SnPdAuBi (P3m1) was studied in PET-MAD-S 1.6 (machine-learned potential) (remark: without LO-TO splitting), where its highest zone-center phonon equals 174 cm-1.
Within PW91, Pb2MgSe2Te (Imm2) is found to have a volume of 29.4 Å³/atom.
Within PET-OMat-S (machine-learned potential), Ta2ZrHfSi4 (Pm) is found to have a bulk modulus of 165 GPa.
TaNiAl2 (I4/mmm) (at 4.5 GPa) was studied in optB88-vdW, where its density of states within about 0.2 eV of the Fermi level equals 0.824 states/eV per atom and its mean Fermi velocity equals 2.664 10⁵ m/s.
Within PBEsol+D3, ordered Cd0.5Zn0.5S (P3m1) is found to have a volume of 21.2 Å³/atom.
Al2Ga2SbAs3 (Cm) was studied in PBE, where its volume equals 25.1 Å³/atom.
NiBaSe2 (R-3m) (-1% isotropic strain within the (0001) plane) was studied in optB88-vdW, where its largest spin moment on one atom equals 1.173 μB.
Within LAK, Sr2ZrNbO6 (P4/mmm) (at 4 GPa) is found to have a density of states within about 0.2 eV of the Fermi level of 0.228 states/eV per atom.
Ti3ZrSr4O12 (Pmmm) (+1% isotropic strain within the (010) plane) was studied in PET-MAD-S 1.6 (machine-learned potential), where its energy relative to the unstrained cell equals 2.761 meV/atom and its mean in-plane stress, positive in tension equals 3.408 GPa.
Hf2TaTiO8 (Pm) was studied in PBEsol, where its computed band gap equals 0.00 eV.
MoNbN2 (P-3m1) was studied in PBE, where its volume equals 10.5 Å³/atom.
MgZnO2 (P3m1) (-3% uniaxial strain along [0001]) was studied in vdW-DF-C09, where its energy relative to the unstrained cell equals 2.092 meV/atom and its uniaxial stress, positive in tension equals -1.545 GPa.